Calculations on RuTi<sub>2</sub> [P4/mmm] with r²SCAN yield a near-Fermi-level density of states (DOS, window half-width ≈ 0.4 eV) of 0.778 states/eV per atom. With HSE, we obtain for As<sub>2</sub>NNi<sub>2</sub>Sr<sub>2</sub>(010) [C2/m] (thickness t = 4.0 Å) a WF of 2.66 eV. With r²SCAN0, we obtain for a neutral Ga vacancy (site 5 of 6) in In2Ga6AsSb7 [Cm] (48-atom cell) a calculated electronic gap between occupied and empty levels of 0.000 eV. With HSEsol, we obtain for SnTe<sub>4</sub>Zr(110) [Imma] (thickness t = 5.6 Å) (remark: doubtful: this k-mesh is coarse for a metal) a WF of 4.99 eV. With GGA-PBEsol, we obtain for GeMoSi<sub>3</sub>W [P4/mmm] a near-Fermi-level density of states (DOS, window half-width ≈ 0.4 eV) of 0.157 states/eV per atom. With DFT-LDA, we obtain for the (11-20) surface of NaLiCuF6 [P312] (5.0 Å film) (remark: doubtful: it includes the strain energy of another functional's geometry) a surface energy of 0.73 J/m^2. With r²SCAN+D3(BJ), we obtain for a neutral v<sub>O</sub> center (next to 2 Mg, 1 Sn and 1 Zn) in Mg<sub>3</sub>O<sub>8</sub>Sn<sub>2</sub>Zn [Imm2] (28 atoms per supercell, pure elements as reference) an energy of formation of 4.97 eV. With vdW-DF-cx, we obtain for a Ti-for-Ni substitution in hexagonal perovskite BaNiO3 (1 in every 6 substituted) a calculated largest gap near E<sub>F</sub> of 1.121 eV and a calculated electronic gap between occupied and empty levels of 1.121 eV.